r2SCAN+rVV10//rev-vdW-DF2 gives the surface step Al(CH3CH(CH2)CH3)(EtCp)* → Al(EtCp)* + CH3CH(CH2)CH3* on the Al/Ru-terminated RuAl(110) surface (remark: this method puts whole depositions too far uphill; an adsorbate's ring lies on the surface, and has nearly left its metal; the slab's lower magnetic state isn't used) an energy change of the surface reaction, each species adsorbed on its own of -0.23 eV. RPBE//r2SCAN+rVV10 predicts that the reaction Cl* + H* → HCl(g) (recombinative desorption) at two top atoms that face each other across a trough (In-Cl and N-H) on otherwise bare InN(10-10) (cell cross-section 1.61 nm² parallel to the surface) (remark: not checked against measurements) has a ΔE to the non-interacting products (reaction energy) of 2.51 eV. RPBE//rev-vdW-DF2 predicts that the reaction Al(EtCp)Cl* → Al(EtCp)* + Cl* on Al-terminated Ni2Al3(10-11) (remark: this method puts whole depositions too far uphill) has an energy change of the surface reaction, each species adsorbed on its own of -0.76 eV. optB88-vdW//rev-vdW-DF2 predicts that the reaction PtHF5* + H* → PtF5* + H2* on Pt(111) (remark: this method puts whole depositions too far uphill) has an energy change of the surface reaction, each species adsorbed on its own of 0.58 eV. r2SCAN+rVV10//rev-vdW-DF2 gives the reaction ZrF4* + AlI3* → AlFI3* + ZrF3* on D0₂₃-structured ZrAl3(110) with Al termination (remark: this method puts whole depositions too far uphill) an energy change of the surface reaction, each species adsorbed on its own of 1.48 eV. rev-vdW-DF2 gives the reaction Si2H6* → 2 SiH3* on Ni/Si-terminated NiSi(111) precovered with 1.9 (EtCp) per nm² (1.54 nm² of surface per periodic cell) (remark: not checked against measurements) an energy change of the surface reaction, each species adsorbed on its own of -1.37 eV. r2SCAN on r2SCAN+rVV10 geometries predicts that the reaction Si-CH3 + CH3OH → Si-OCH3 + CH4 of one molecule with one Si-CH3 bond in a-SiC:H (42 at.% H, Si40C44H60) (for one 1.85 Å bond chosen for a low-energy transition state, attacked Si bonded to 4 C, leaving C bonded to 3 H and 1 Si at 105°, 111° and 116° to that bond) (remark: the same calculation in r2SCAN+rVV10 missed its lab check on reaction energies; the glass is a bond-switching model) has an E_products − E_reactants (free molecule and empty glass as reactants, byproduct removed to the gas phase) of -1.19 eV. rev-vdW-DF2 on r2SCAN+rVV10 geometries predicts that the reaction Si-O + H2 → Si-H + H-O of one molecule with one Si-O bond in densified non-crystalline SiO2 (for one 1.65 Å Si–O bond chosen for its low-energy transition state, attacked Si coordinated by 4 O, leaving O by 2 Si, Si–O–Si angle 124°) (remark: the same calculation in r2SCAN+rVV10 missed its lab check on reaction energies; the glass is a bond-switching model) has an overall reaction energy from the free gas molecule and guest-free glass to the product (negative if downhill) of 0.30 eV. r2SCAN+rVV10//rev-vdW-DF2 gives Si2H6* → SiH3SiH2* + H* on Ir(111) with 2.5 Me-amd per nm² (1.61 nm² cell, Me-amd: N,N'-dimethylacetamidinate) (remark: not checked against measurements; it may split as it lands; a bond is so stretched that an adsorbate may be little more than its pieces) an energy change of the surface reaction, each species adsorbed on its own of -2.52 eV. rev-vdW-DF2//r2SCAN+rVV10 predicts that the etch step (*N)2Si(OH)2 + H2O(g) → (*N)Si(OH)3 + *NH (H2O breaking the Si-N back bond; once the site has reacted with 1 H2O; the site also has a dative bond to *NH2) on β-Si3N4(0001) with 6.0 OH and 6.0 NH per nm² (1.50 nm² cell) (remark: not checked against measurements; includes the relief of any strain from the step before; other bonds change too; the surface is metastable, as it has a lower form) has a product energy relative to the separated reactants of -1.53 eV. rev-vdW-DF2 on r2SCAN+rVV10 geometries gives the reaction Si-O + HCl → Si-Cl + H-O of one molecule with one Si-O bond in Al2SiO5 (amorphous) (at one 1.6 Å bond of the attacked SiO4 unit, selected for low transition-state energy, the leaving O bridging 1 Si and 1 Al at an angle of 115°) (remark: the same calculation in r2SCAN+rVV10 missed its lab check on reaction energies; a learned potential made the glass; other bonds change too; the search is unsure in glasses with a metal; the molecule falls apart with no barrier; the attacked bond doesn't fully break) an overall reaction energy from the free gas molecule and guest-free glass to the product (negative if downhill) of 0.48 eV. RPBE//rev-vdW-DF2 gives the reaction MeCpH* → (MeCp)* + H* on Rh(100) (MeCpH: 1-methylcyclopentadiene) (remark: not checked against measurements) an energy change of the surface reaction, each species adsorbed on its own of -0.65 eV. r2SCAN+rVV10//rev-vdW-DF2 gives the reaction Ni(cyclo[C(CHCH3)CHCHCHCH])(EtCp)* → Ni(EtCp)* + cyclo[C(CHCH3)CHCHCHCH]* on Al-terminated NiAl(100) (remark: this method puts whole depositions too far uphill; a bond is so stretched that an adsorbate may be little more than its pieces) an energy change of the surface reaction, each species adsorbed on its own of -0.87 eV. optB88-vdW//rev-vdW-DF2 gives cyclo[CH(SiI)CHCHCHCH](ads) → Cp(ads) + SiI(ads) on C54-TiSi2(131) with Si/Ti termination (a < b < c setting) (remark: not checked against measurements) an energy change of the surface reaction, each species adsorbed on its own of -1.41 eV. r2SCAN+rVV10 predicts that the reaction O-H* + O-TiBr3* → (O)2TiBr2* + HBr (later ligand exchange; following O-H* + TiBr4 → O-TiBr3* + HBr; the grafted Ti is bonded to one O and one OH of the surface) on hydroxylated anatase TiO2(001), with 4.7 terminal OH per nm² (1.28 nm² cell) (remark: not checked against measurements) has a ΔE to the non-interacting products (reaction energy) of 0.49 eV, a reaction energy with products still adsorbed of 0.20 eV and an energy required to desorb the gaseous product of 0.29 eV. optB88-vdW//rev-vdW-DF2 predicts that the reaction Al(CH3)3* → Al(CH3)2* + CH3* on Al-terminated γ-TiAl(110) precovered with 8.8 Cl per nm² (1.37 nm² of surface per periodic cell) (remark: this method puts whole depositions too far uphill; the surface itself rearranges; the layer rearranges into a lower form than its reference; an adsorbed state may be short-lived; the layer has a lower arrangement that the search missed; the search may have missed a lower arrangement of the layer; may include a further rebuilding of the surface; the layer is metastable) has an energy change of the surface reaction, each species adsorbed on its own of -0.60 eV. RPBE//rev-vdW-DF2 gives the formation of SiH2* and Br* from adsorbed SiH2Br on (010)-oriented ScSi with Sc/Si surface termination (Miller indices for c < a < b) (remark: not checked against measurements; a bond is so stretched that an adsorbate may be little more than its pieces) an energy change of the surface reaction, each species adsorbed on its own of -0.83 eV. RPBE//rev-vdW-DF2 predicts that the reaction Cu(P(CH3)3)(Cp)* + H* → Cu(P(CH3)3)* + CpH* on Al/Cu-terminated θ-CuAl2(101) (remark: this method puts whole depositions too far uphill; a bond is so stretched that an adsorbate may be little more than its pieces) has an energy change of the surface reaction, each species adsorbed on its own of -0.42 eV. RPBE//rev-vdW-DF2 predicts that SiH3CH3* → CH3* + SiH3* on W(110) (remark: not checked against measurements) has an energy change of the surface reaction, each species adsorbed on its own of 0.28 eV. RPBE//rev-vdW-DF2 gives the reaction CO* → C* + O* on Al/Co-terminated CoAl(110) precovered with 6.6 O per nm² (0.91 nm² of surface per periodic cell) (remark: not checked against measurements; the program warned about an electronic state) an energy change of the surface reaction, each species adsorbed on its own of 0.39 eV. r2SCAN+rVV10//rev-vdW-DF2 predicts that the reaction Hf(NH2)CpCl2* → HfCpCl2* + NH2* on Hf/N-terminated HfN(100) (remark: this method puts whole depositions too far uphill) has an energy change of the surface reaction, each species adsorbed on its own of 0.68 eV. r2SCAN+rVV10 gives the reaction Si-N + HBr → Si-Br + H-N of one molecule with one Si-N bond in amorphous Hf2Si2O5N2 (at one 1.75 Å bond picked for a low transition state and as typical, with the attacked Si bonded to 2 O and 2 N, and the leaving N to 3 Si at angles of 110° and 120° to the bond) (remark: this method missed its lab check on reaction energies; a learned potential made the glass; other bonds change too; the search is unsure in glasses with a metal; the attacked bond doesn't fully break) an overall reaction energy from the free gas molecule and guest-free glass to the product (negative if downhill) of 0.91 eV. RPBE//rev-vdW-DF2 predicts that the bond-breaking step that turns adsorbed SiF3N(CH3)2 into adsorbed SiF2N(CH3)2 plus fluorine adatom on Co/Si-terminated CoSi2(110) (remark: not checked against measurements) has an energy change of the surface reaction, each species adsorbed on its own of -0.32 eV. RPBE//r2SCAN+rVV10 gives the etch step *ZrF2 + HCl(g) → *ZrF2-Cl + H (on 1 O) (HCl splitting its H-Cl bond) on fluorinated monoclinic ZrO2(001), with 7.5 bridging F per nm² (computational cell spanning 1.07 nm² in the surface plane) (remark: not checked against measurements) a product energy relative to the separated reactants of -0.47 eV.